Task: estimate the r2SCAN+U result for monoclinic VRu$_{2}$O$_{4}$F$_{2}$ in Pc, monoclinic.
Answer: largest atom-resolved magnetic moment 1.46 μ_B, saturation magnetisation μ_0M_s 0.24 T and ferromagnetic stabilization energy relative to the lowest competing magnetic order -39.8 meV per magnetic atom